First-principles data

cubic Al$_3$LuPb$_2$O$_8$ in Pn$\bar{3}$m by r2SCAN → C11 156 GPa, C12 86.7 GPa, C44 69.7 GPa
Nd2B5 in C2/c by r2SCAN → C46 -35.9 GPa